First-principles data

Within BEEF-vdW, Mg4PdZn2 (space group R-3m) (remark: doubtful: it includes the strain energy of another functional's geometry) is found to have an E_f of -0.23 eV/atom.
W substituting for Nb in Nb2Ta6CN3 (space group P2/m) (sublattice concentration 1/4) was studied in DFT-PBEsol, where its electronic DOS in a window of about ±0.4 eV centered on the Fermi energy equals 0.383 states/eV per atom.
Within DFT-r2SCAN, Al substituting for Ge (10-fold site) in ZrTi6Ge4 (space group C2/m) (1 in 12) is found to have an electronic DOS in a window of about ±0.4 eV centered on the Fermi energy of 0.917 states/eV per atom.
The (11-20) surface of MgHgI2 (space group R-3m) (12.3 Å film) was studied in DFT (LDA) (remark: doubtful: it includes the strain energy of another functional's geometry), where its surface energy σ equals 0.12 J/m^2.
Within rVV10, a neutral Te-on-Cl antisite in SbTeCl (space group P3m1) (27-atom host supercell) (remark: doubtful: the moment doesn't fit the electron count, so bands are partly filled on this k-mesh) is found to have a total spin moment ms of the cell of 0.748 μ_B and a max. atomic spin moment ms of 0.229 μ_B.
a ZnAg2Ca3(101) slab (space group P4/mmm) (13.8 Å thick layer) was studied in DFT-r2SCAN, where its surface energy σ equals 0.82 J/m^2.
A neutral Ge vacancy in MgGeP2O8 (space group C2/m) (48-atom cell, from the pure elements) was studied in DFT-PBEsol (remark: doubtful), where its E_form equals 10.93 eV.
a Ru(11-20) slab (space group R-3m) (6.7 Å thick layer) was studied in DFT-r2SCAN, where its surface energy σ equals 3.40 J/m^2.
a Ni4Pt7(100) slab (space group P-1) (9.1 Å thick layer) was studied in DFT-PBEsol, where its electronic DOS in a window of about ±0.2 eV centered on the Fermi energy equals 1.627 states/eV per atom, its electron spin polarization in an energy window around EF equals -39.06 % and its max. atomic spin moment ms equals 0.823 μ_B.
A neutral missing Ru atom (next to 9 Al, 4 Ni and 1 Ru) in Al6NiRu3 (space group Amm2) (30-atom simulation cell, with respect to the elemental phases) was studied in DFT-HSE06 (remark: doubtful: it includes the strain energy of another functional's geometry), where its E_form equals 1.95 eV.
As substituting for Sn in Ag2Sn (space group C2/m) (1 in 12) was studied in DFT (LDA) (remark: doubtful: it includes the strain energy of another functional's geometry), where its substitution energy equals 0.20 eV.
Within BLYP, RuCo2Ni2RhAl6 (space group Pmm2) is found to have a net magnetization of 0.06 μ_B/atom.